rev-vdW-DF2 predicts that the band of the symmetric C-H stretch of CH3 bonded to Si (3 modes per cell) at the reacting site before the step O-SiMe3* + SiH(NMe2)3 → O-SiH(NMe2)2* + SiMe3(NMe2) (earlier: SiMe3(NMe2) binds at O-H and loses NMe2 as HNMe2) on SiO2(101) (α-cristobalite, 4.9 single silanols/nm²) (1.6 nm² per periodic cell) has a d_avg of the bonds involved in the stretching mode of 1.103 Å.